DFT results

| formula | space group | theory | volume [Å3/atom] |
|---|---|---|---|
| CeMoC2 | Pnma | DFT (PBE) | 13.5 |